First-principles data

With DFT-r2SCAN, we obtain for Mg5CrRh6 (Immm) a nearest-neighbour Cr–Rh distance of 2.60 Å and a nearest-neighbour Mg–Rh distance of 2.64 Å.
Calculations on Ca3Mg2Cu (Cmcm) with DFT-r2SCAN yield a nearest-neighbour Mg–Cu distance of 2.79 Å and a nearest-neighbour Ca–Cu distance of 3.00 Å.
With DFT-r2SCAN, we obtain for Pd3CuAl4 (R3) a nearest-neighbour Cu–Al distance of 2.53 Å and a nearest-neighbour Pd–Al distance of 2.53 Å.
Calculations on NaNiTc2O8 (C2/m) with r²SCAN+U yield a nearest-neighbour Tc–O distance of 1.70 Å, a nearest-neighbour Ni–O distance of 2.01 Å and a nearest-neighbour Na–O distance of 2.36 Å.